Simulation summary

crystal; symmetry; method; result
Sc₆Ag₅Sn; Immm; r2SCAN; "unscreened Drude plasma energy 3.63 eV; minimum unscreened plasma energy over polarizations 2.99 eV; lowest plasmon excitation energy 11.38 eV; −ε′/ε″ (633 nm) 0.06; solar energy absorption of an opaque layer 47 %; T_lum (film thickness 10 nm) 42 %"
Au2Zn5; C2/c; r2SCAN; "unscreened Drude plasma energy 6.90 eV; minimum unscreened plasma energy over polarizations 6.32 eV; lowest plasmon excitation energy 11.02 eV; −ε′/ε″ (633 nm) 1.4; solar energy absorption of an opaque layer 20 %; T_lum (film thickness 10 nm) 25 %"
CaHf4S8; R-3m; r2SCAN; "unscreened Drude plasma energy 3.13 eV; minimum unscreened plasma energy over polarizations 1.34 eV; lowest plasmon excitation energy 1.51 eV; width of the transparency window above the plasmon 1.10 eV; solar energy absorption of an opaque layer 66 %; T_lum (film thickness 10 nm) 89 %"
La₂Cu₄AlSi₃; P4̄m2; r2SCAN; "unscreened Drude plasma energy 4.60 eV; minimum unscreened plasma energy over polarizations 3.69 eV; lowest plasmon excitation energy 14.66 eV; solar energy absorption of an opaque layer 45 %; T_lum (film thickness 10 nm) 26 %; bandwidth of hyperbolic dispersion 0.00 eV"